Calculated properties

Formula, Space group, Case, expt., Method, Remark, Result
monoclinic NbSnSe4, "C2/m, no. 12", "two-dimensional structure, 2 monolayers", -, LDA, -, electronic density of states near the Fermi level (within about 0.2 eV) 0.457 states/eV per atom
tetragonal ordered Hf0.5Zr0.5O2, "I41md, no. 109", -, -, PBEsol, -, formation energy from the elements -3.51 eV/atom
hexagonal Ti2TaZn6, "P6/mmm, no. 191", "(10-10) slab, 6.3 Å thin film", -, r2SCAN, -, average nearest-neighbour interatomic distance 2.584 angstrom; extent of the slab's atomic coordinates along the surface normal 4.434 angstrom; shortest interatomic contact 2.478 angstrom
orthorhombic TaW3S8, "Imm2, no. 44", "substitutional P on the S site (site 4 of 4), 1/16 substitution", -, HISS, -, electronic density of states near the Fermi level (within about 0.4 eV) 0.170 states/eV per atom
monoclinic RhCo4Pt3, "C2/m, no. 12", "(010) slab, 6.6 Å thin film", -, WC, -, net magnetic moment μ 1.20 μB per atom
cubic Zr3Zn2O, "P4132, no. 213", -, -, r2SCAN, -, electronic density of states near the Fermi level (within about 0.4 eV) 0.740 states/eV per atom
orthorhombic PbS2, "Pnnm, no. 58", "(001) slab, 10.9 Å thin film", -, PBEsol, -, calculated smallest direct gap 0.356 eV
Rh2PtNi, P4/mmm, "Ir substituting for Pt, 1 in 8", -, r2SCAN, doubtful, ΔE_sub 0.17 eV
cubic HfZrRuRh, "F-43m, no. 216", "(110) slab, 9.1 Å thin film", -, PBEsol, -, electron work function 4.22 eV
orthorhombic ordered Ga0.8Al0.2N, "Imm2, no. 44", "substitutional B on the Ga site (site 2 of 2), x_B = 12.5%", "Ga0.8Al0.2N (alloy, P63mc): optical gap 3.88 eV (film, 298 K, n-type, on sapphire, transmission cut-off near 320 nm, optical transmission)", HSE06, -, calculated widest DOS gap near the Fermi level E_F 3.717 eV; calculated occupied-unoccupied gap 3.717 eV
V2CoPd, P4/mmm, "Cd substituting for Pd, 1 in 8", -, SG4, -, electronic density of states near the Fermi level (within about 0.4 eV) 1.094 states/eV per atom
Pd2B, Pnnm, "(001) surface, 7.8 Å film", -, r2SCAN, -, average nearest-neighbour interatomic distance 2.072 angstrom; extent of the slab's atomic coordinates along the surface normal 6.115 angstrom; shortest interatomic contact 2.043 angstrom
trigonal VInSbF6, "P3, no. 143", "neutral F vacancy (2-fold site), simulation box of 27 atoms", -, r2SCAN, -, net μ_spin per cell 8 μ_B; max. atomic spin moment m_s 2.320 μ_B
cubic Ba6ZrS8, "Fm-3m, no. 225", -, -, r2SCAN+D3(BJ)-ATM, -, calculated widest DOS gap near the Fermi level E_F 2.598 eV; calculated occupied-unoccupied gap 2.598 eV
BaCaZnS3, Cmcm, "neutral Ca vacancy, 36-atom cell", -, HISS, doubtful, net μ_spin per cell 2 μ_B
monoclinic Ta5Mo3, "C2/m, no. 12", -, -, r2SCAN-L, doubtful: it includes the strain energy of another functional's geometry, formation energy from the elements -0.14 eV/atom
Si7C, Cm, "Ga substituting for C (site 2 of 2), 1 in 4", -, LDA, -, electronic density of states near the Fermi level (within about 0.4 eV) 0.145 states/eV per atom
tetragonal Pb7S5Se2, "I4/mmm, no. 139", "neutral Se vacancy, 28-atom supercell, elemental reference states", -, r2SCAN, doubtful: it includes the strain energy of another functional's geometry, defect formation enthalpy ΔH_f 2.13 eV
orthorhombic Ta2Si, "Pnma, no. 62", "substitutional Ru on the Ta site (10-fold site), 1/16 substitution", -, PET-OMat-S (machine-learned potential), -, ΔE_sub 0.08 eV
Nb4Ag3, P6/mmm, -, -, LDA, -, calculated energy band gap 0.00 eV
monoclinic CsKNa10As4, "C2/m, no. 12", -, -, HSE06, doubtful: it includes the strain energy of another functional's geometry, "energy of mixing ΔE_mix (reference states: CsNa5As2 and KNa5As2, both in space group Immm) 2.536 meV per atom"
rhombohedral TaSe2, "R-3m, no. 166", "two-dimensional structure, 2 monolayers", -, HSEsol, -, electronic density of states near the Fermi level (within about 0.2 eV) 0.473 states/eV per atom
monoclinic AgCdAlTe3, "Cm, no. 8", "substitutional Co on the Al site, 1/6 substitution", -, r2SCAN, "doubtful: the moment doesn't fit the electron count, so bands are partly filled on this k-mesh", net μ_spin per cell 3.08 μ_B; max. atomic spin moment m_s 2.354 μ_B
tetragonal AgZn2BO4, "I-42m, no. 121", "(100) slab, 7.1 Å thin film", -, r2SCAN, -, E_vac − E_VBM 6.66 eV